Calculated properties

1. thermal ALD of Ni onto the Ni(111) surface, NiCp(NO) pulse then HCHO pulse, doses: 10 Pa for 2 s then 100 Pa for 10 s, with 5 s purges: a mean-field microkinetic model on rev-vdW-DF2 (worse than guessing on published processes) (remark: this model missed its lab check; may miss an oxide, with no Hubbard U; the model has no sink for the precursor's carbon, so any that stays limits growth; self-limited growth, with solid C favoured) net growth per cycle (GPC) of Ni at 400 °C 0.16 atoms/nm²